At the LAK on r2SCAN geometries level, an O atom (bonded to 2 Ga and 1 Zn at 1.81 to 1.99 Å) (the highest in coupling of 3 such) in amorphous Ga-Zn oxide (Ga:Zn = 2:1) (defect-free, quenched sample 1) (remark: such values missed their lab check; a learned potential made the glass) shows a ¹⁷O quadrupole coupling C_Q (eQV_zz/h) of 5.06 MHz.

According to ωB97M-V//ωB97X-D3(BJ), gaseous WCl5(NCO) (name: pentachloro(isocyanato)tungsten) has a Cl 3p component of the MO emptied upon vertical ionization of 100 % and an rms radius of the orbital vacated by ionization without geometry relaxation of 2.3 Å.

At the RPBE on r2SCAN geometries level, interstitial Cu (Cu_i) diffusion in Ta2N (ditantalum nitride) in #162 (remark: not checked against measurements) shows an activation energy for migration within the (001) plane of 1.73 eV, an E_m (3D) of 2.98 eV and a dissolution energy of Cu at the rate-limiting saddle point (reference: bulk copper) of 6.12 eV.

At the r2SCAN meta-GGA level, hcp Ru(10-11) surface with a single F adatom per surface supercell (cut with its top layer 0.34 Å above the next, 105 Å² surface cell) (remark: not checked against measurements) shows a k∥-conserving fraction of electron reflection of 0.83 and a fraction of electrons reflected into a different band of 0.56.

According to ωB97M-V/SMD//B3LYP-D4, the second transition state in the aqueous cleavage of the Ge-Ge bond of Ge(GeH3)F2-GeH3 (a cluster model of germanium) by F⁻ (3 further explicit waters, etchant at 1 mol/L, associative path; at this point: Ge-O forms) has a WBI of the Ge–Ge bond to the leaving group of 0.87, a net atomic charge of the germanium centre from intrinsic atomic orbitals of 1.12 e, an IAO partial charge of the leaving germanium atom of 0.21 e and a forming-bond Ge–O Wiberg index of 0.09.

At the DFT (PBEsol) level, the point defect Al_i in Al3Sc (scandium trialuminide) in #221 (remark: the same calculation in r2SCAN missed its lab check on diffusion in compounds; no saddle was resolved above the path's highest minimum; the saddle point is unconfirmed) shows an E_mig of 0.04 eV and an activation energy for diffusion (formation + migration), stoichiometric crystal at 300 °C of 3.25 eV.

According to r2SCAN+rVV10, butylphosphonic acid adsorbed on amorphous Ta2O5 with 4.7 OH per nm² (1.27 nm² cell) (remark: not checked against measurements; one patch of a glass that a learned potential made; the slab has a lower form) has an energy of molecular adsorption, with negative values meaning bound of -2.28 eV.

According to transition-state theory on rev-vdW-DF2//r2SCAN+rVV10, the reaction HfCl4 → HfCl3* + Cl* at a full inhibitor layer of HCOOH (bound by HCOOH + OH* → CHO2* + H2O; 6.7 per nm²), less one molecule per cell, on a-HfO2 slab with 6.7 surface OH per nm² (1.19 nm² cell, gas at 10 Pa) (remark: not checked against measurements; from a constrained structure, not a true saddle; one patch of a glass that a learned potential made; other bonds change too; with estimated vibrations) has a log10 of the back-reaction rate constant in s⁻¹ at 250 °C of -0.7.

At the r2SCAN meta-GGA level, InP (F-43m) with Si replacing 1.56% of the In atoms (3.1×10²⁰ cm⁻³) (periodic array of neutral dopants, at the undoped r2SCAN+rVV10 lattice, no spin-orbit coupling) (remark: not checked against measurements) shows a doping-induced valence band edge shift (aligned at the host cores) of -0.025 eV, a remaining spectral weight at the top of the valence band of 97 %, a VBM weight on Si of 0.1 %, a conduction-band shift ΔE_c relative to the undoped crystal, aligned at the host cores of -0.077 eV, a CBM spectral weight of 94 % and a Si character of the CBM of 1.8 %.

At the G₀W₀@r2SCAN level, free-standing monolayer arsenene (buckled honeycomb) shows a calculated bandgap energy (E_g) of 3.05 eV.

At the ωB97X-D3(BJ) level, the gas-phase addition of SiH4 to MoOF4 to form Mo(SiH3)(OH)F4 (remark: a species has a lower, rearranged form) shows a Δ_rS(298 K, 1 bar) of -122.1 J/(mol K) and a zero-point energy correction to the reaction enthalpy of 12.9 kJ/mol.

At the r2SCAN meta-GGA level, an In atom (bonded to 5 O; 2.52 Å from the defect) at interstitial H (charge +1; as a hydroxyl; nearest metals In at 2.5 Å, In at 2.7 Å, In at 2.7 Å, Zn at 2.8 Å and Zn at 2.9 Å) in amorphous In-Zn oxide (In:Zn = 1:1) (remark: not checked against measurements; a learned potential made the glass; includes a lasting rearrangement of the glass; without the cell's charged background, about 0.2 eV higher per unit of positive charge; with the core hole its sign may differ) shows an initial-state In 1s core-level binding energy shift relative to the In average in the defect-free film of 0.55 eV and an initial-state ΔBE(In 1s) vs. the same atom without the defect of 0.22 eV.

According to r2SCAN+rVV10, the band of the torsion of CH3 bonded to Si (3 modes per cell) at the reacting site after the step O-H* + SiMe2(NMe2)2 → O-SiMe2(NMe2)* + HNMe2 on hydroxylated alpha-Al2O3 (0001) carrying 15.3 × 10¹⁴ bridging OH/cm² (1.4 nm² cell) (remark: such values missed their lab check in r2SCAN+rVV10; the product may have lower forms; less sure, as it couples to atoms that were held) has a harmonic band position averaged over modes with intensities as weights of 346 1/cm and a harmonic frequency of the deuterated isotopologue (D replacing H) of 276 1/cm.

According to DFT-LDA, r-TiO2 (rutile phase) ((101) film strained 50% of the way to the lattice of RuO2, space group P21/c) (remark: not checked against measurements) has a strain energy relative to the unstrained cell of 3.7 meV per formula unit, an average in-plane stress (tensile positive) of -2.7 GPa, an in-plane epitaxial strain applied through basal lattice constant a (positive for tension) of -1.33 % and an in-plane lattice-mismatch strain via c (negative if compressive) of 2.71 %.

According to HSE06 on r2SCAN geometries, an O atom (bonded to 2 In and 1 Zn at 1.94 to 2.08 Å) in amorphous In-Ga-Zn oxide (In:Ga:Zn = 5:1:6) (defect-free, quenched sample 3) (remark: such values missed their lab check; a learned potential made the glass; the sign means little, as η is near 1) has a ¹⁷O quadrupole coupling C_Q (eQV_zz/h) of 4.44 MHz.

At the HSE06 on r2SCAN geometries level, an In atom (with a share of the trapped electrons; neighbours O at 2.06, 2.11 and 2.41 Å; nearest metal Zn at 2.57 Å; 2.63 Å from the defect) at interstitial H (charge -1; as a hydroxyl; nearest metals Zn at 2.4 Å, Zn at 2.4 Å, In at 2.6 Å, Zn at 2.7 Å and Zn at 2.7 Å) in amorphous In-Ga-Zn-O (In:Ga:Zn = 1:3:6) (remark: such values missed their lab check, which had only other elements; a learned potential made the glass; metals trap two of the electrons, and in HSE06 such forms are almost never as stable as charge +1) shows an indium-115 quadrupolar coupling C_Q of 460 MHz and an EFG asymmetry parameter η of 0.05.